First-principles data

We ran r²SCAN ΔSCF on r²SCAN+rVV10 geometries on an S atom (bonded to H and C, and to 2 Ru of the surface) of intact adsorbed PhSH on Ru(0001) (clean surface) (surface coverage 0.99 nm⁻²) (remark: not checked against measurements; at best metastable, as a reacted form is lower) and found that its core-level S 2p3/2 binding-energy shift (relative to S bonded to H and C in gaseous PhSH, after adding the adsorbate-free surface's work function) is -0.19 eV, its initial-state part of the S 2p3/2 shift (relative to S bonded to H and C in gaseous PhSH, after adding the adsorbate-free surface's work function) is 2.93 eV and its final-state (screening) part of the S 2p3/2 shift (relative to S bonded to H and C in gaseous PhSH, after adding the adsorbate-free surface's work function) is -3.12 eV.